Within r2SCAN+rVV10, W(NtBu)2(NMe2)2 adsorbed on bare Si(100), with buckled dimers (p(2×2)) (coverage 0.42 per nm², intact) (remark: this method missed its lab check; the gap nearly closes, so it's sensitive to the cell and method) is found to have an adsorption energy (negative if bound) of -4.51 eV.